Computed values

| formula | case | functional | remark | bond length F-Ru (to the surface) [Å] | height above the adsorbate-free surface's top heavy atom [Å] |
|---|---|---|---|---|---|
| H/Ru(0001) (1 ML, fcc hollow) | F atom (bonded to Ru of the surface) of adsorbed atomic F, 0.99 nm⁻² coverage | r2SCAN+rVV10 | at best metastable, as a reacted form is lower | 1.99 | 2.0 |